O_i in low-density a-InGaZnO4 (ρ = 5.53 g/cm³), at a site where it rests at charge 0 as a peroxide ion, with O bonded to Ga at 1.86 Å, and O bonded to Zn at 2.12 Å, Zn at 2.14 Å, In at 2.22 Å; HSE06 (relaxed in HSE06) (remark: a learned potential made the glass; not checked against measurements, and a related check on crystals missed; one site in one model; the glass itself moved as HSE06 relaxed it); effective correlation energy U: -1.19 eV